Simulation summary

## Rh2Si on Si(001), with segregated Cl
r2SCAN with HSE06 band edges results
remark: this method failed its lab check
barrier height ΦBn: 0.67 eV
barrier height ΦBp: 0.45 eV

## cubic Y₃Al₅O₁₂(110)/cubic TiPtSn(110) heterojunction
r2SCAN+rVV10 with HSE06 band edges results
barrier height for holes going from Y₃Al₅O₁₂ to TiPtSn: -3.87 eV
barrier height for electrons going from TiPtSn to Y₃Al₅O₁₂: 1.17 eV

## film of hexagonal MoTe₂(0001) on trigonal SrZn₂P₂(0001)
r2SCAN+rVV10 results
work of interfacial separation: 0.38 J/m²
shortest nearest-neighbor distance across the interface: 3.18 Å
interface dipole Δ: -0.30 eV

## I41/amd MoB(001) on I4/mmm Ca4As2O(001)
r2SCAN+rVV10 with HSE06 band edges results
remark: this method failed a lab check: a barrier's change between two metals on one substrate
barrier height ΦBn: 0.97 eV
barrier height ΦBp: 0.88 eV